| formula | symmetry | case | method | remark | result | experiment |
|---|---|---|---|---|---|---|
| GeZrO4 | No. 65 | (100) face, slab thickness = 13.1 Å | DFT-r2SCAN | - | electron affinity 6.47 eV | - |
| 2H-NbS2 | No. 194 | two-dimensional crystal, 1L | DFT (LDA) | - | work function 6.33 eV | - |
| In2GaPAs2 | Imm2 | Ti substituting for In (next to 4 As), 1 in 10 | r2SCANh | doubtful: the step to a band edge, which was taken from another method's bands, may not hold here | calculated widest gap near the Fermi level 0.925 eV; calculated gap between filled and empty levels 0.128 eV | - |
| GaAlO3 | No. 161 | - | DFT-PBEsol | - | shear modulus (Hill average) 123.0 GPa; Young's modulus (Hill average) 313.1 GPa; elastic constant C11 427.1 GPa; elastic constant C12 168.3 GPa; elastic constant C13 123.1 GPa; elastic constant C33 391.9 GPa | - |
| Cd3ZnTe4 | No. 38 | - | DFT-r2SCAN | - | lattice constant a 4.550 Å; lattice constant b 9.123 Å; lattice constant c 12.92 Å; density 5.656 g/cm³; mean distance to the nearest neighbour 2.747 Å; mean distance from Te to its 4 nearest neighbours 2.794 Å | - |
| MgZnO2 | R-3m | (11-20) surface, 7.4 Å film | HSE06@PBE | - | calculated band gap 2.70 eV | Mg0.5Zn0.5O (alloy): band gap 4.5 eV (film) |
| CaHfO2F2 | No. 160 | neutral Hf interstitial, periodic cell with 24 atoms | PBE0@PBE | doubtful | calculated gap between filled and empty levels 2.312 eV | - |
| Cu3Zn | P-6m2 | - | DFT-PBE | - | density of states within about 0.4 eV of the Fermi level 0.311 states/eV per atom | - |
| Li2CuO2 | Immm | neutral O vacancy, 25-atom cell | DFT-PBE | - | net spin moment of the cell 3 μB; largest spin moment on one atom 0.541 μB | - |
| V2CoNiSi2 | No. 160 | - | DFT-PBEsol | - | lattice constant a 3.811 Å; lattice constant c 18.67 Å | - |
| Hf2ZrTiO8 | No. 6 | substitutional Nb impurity at the Hf site (site 1 of 2), on 1 of 4 sublattice sites | DFT-PBEsol | - | lattice constant a 5.699 Å; lattice constant b 3.380 Å; lattice constant c 7.275 Å; mean distance from the doped site to its 7 nearest neighbours 2.078 Å; change in volume per atom -0.689 % | - |
| triclinic CaGe2O5 | - | neutral O vacancy (site 5 of 5), periodic cell with 32 atoms | DFT-PBE | - | mean outward shift of the defect site's first shell of neighbours -0.094 Å; largest shift of a host atom 0.323 Å | - |